[HSE06 on r2SCAN geometries] 4H-SiC (P63mc) with Bi on 6.25% of the C sites (3.0×10²¹ cm⁻³), periodic array of neutral dopants, site beside 4 Si (hexagonal), at the undoped r2SCAN lattice, site symmetry 3m, no spin-orbit coupling (remark: not checked against measurements; another form is close in energy, and other methods may prefer it; the valence band edge is ill-defined): calculated mean energy of the second-lowest majority-spin Bi p level in the gap (above the valence band edge) = 1.75 eV, calculated bottom of the second-lowest majority-spin Bi p level in the gap (above the valence band edge) = 1.73 eV, calculated top of the second-lowest majority-spin Bi p level in the gap (above the valence band edge) = 1.78 eV, filling of the second-lowest majority-spin Bi p level in the gap = 100 %, share on Bi of the second-lowest majority-spin Bi p level in the gap = 42 %